Calculated properties

At the mBEEF level, neutral Cu at an interstitial site in InGaAsSb in P-4m2 (32-atom cell, from the pure elements) (remark: doubtful: it includes the strain energy of another functional's geometry) shows an energy of formation of 1.28 eV.

At the MS0 level, the neutral Pt vacancy (site 1 of 3) in PdPt3Ge2 (palladium platinum germanide) in Pmc21 (24-atom cell, from the pure elements) (remark: doubtful: it includes the strain energy of another functional's geometry) shows an energy of formation of 0.91 eV.

At the HSE06 level, neutral H at an interstitial site in Hf6NiSe2 (hafnium nickel selenide) in P31m (27-atom cell, from the pure elements) (remark: doubtful: it includes the strain energy of another functional's geometry) shows an energy of formation of -0.21 eV.

At the SevenNet-0 (machine-learned potential) level, neutral antisite Cu on the Rh sublattice (site 1 of 3) in Rh3Ni3Cu2Al8 intermetallic in P4/mmm (32-atom cell, from the pure elements) shows an energy of formation of 1.72 eV.

At the r2SCAN level, the neutral Nb vacancy in CaB2NbO6 in R-3 (40-atom cell, from the pure elements) shows an energy of formation of 5.36 eV.

According to SevenNet-0 (machine-learned potential), neutral antisite Mg on the Au sublattice (site 3 of 3) in Ba2MgAu4Ge3 (barium magnesium gold germanide) in P-4m2 (30-atom cell, from the pure elements) has an energy of formation of 0.86 eV.

At the r2SCAN level, the neutral Zr vacancy in ZrNi4Ga intermetallic in F-43m (24-atom cell, from the pure elements) shows an energy of formation of 3.10 eV.

According to HSE06+D3(BJ), neutral H at an interstitial site in WMo3Se7Te in Pm (24-atom cell, from the pure elements) (remark: doubtful: it includes the strain energy of another functional's geometry) has an energy of formation of 1.12 eV.

At the HSE06 level, the neutral O vacancy (site 1 of 4) in iron(II) pyrophosphate in P21/c (44-atom cell, from the pure elements) (remark: doubtful: it includes the strain energy of another functional's geometry) shows an energy of formation of 3.98 eV.

At the SevenNet-0 (machine-learned potential) level, a neutral Sc vacancy in Sc2SiO5 in I41/amd (32-atom cell, from the pure elements) shows an energy of formation of 12.64 eV.

At the vdW-DF-C09 level, neutral H at an interstitial site in SrPtAl6 intermetallic in P4/mmm (32-atom cell, from the pure elements) (remark: doubtful: it includes the strain energy of another functional's geometry) shows an energy of formation of 0.43 eV.

According to PET-OMat-S (machine-learned potential), neutral antisite Nb on the Ti sublattice in TiNbWN3 (titanium niobium tungsten nitride) in P3m1 (24-atom cell, from the pure elements) has an energy of formation of 1.06 eV.

At the PBEsol level, a neutral Mg vacancy (11-fold site) in BaMg6Ag4 in P-6m2 (33-atom cell, from the pure elements) shows an energy of formation of 1.35 eV.

At the PET-OMat-S (machine-learned potential) level, neutral antisite Mn on the In sublattice in Zr6MnIn2 intermetallic in P-62m (27-atom cell, from the pure elements) shows an energy of formation of 1.19 eV.

According to r2SCAN, neutral Ne at an interstitial site in La2HfZrPt2 intermetallic in C2/c (24-atom cell, from the pure elements) has an energy of formation of 1.85 eV.

At the LDA level, a neutral H interstitial in VMo3N4 in P-6m2 (32-atom cell, from the pure elements) (remark: doubtful: it includes the strain energy of another functional's geometry) shows an energy of formation of 0.74 eV.